{"formula": "Ta8Pt", "sg": "I4/mmm", "xc": "r2SCAN", "formation energy [eV/atom]": -0.2}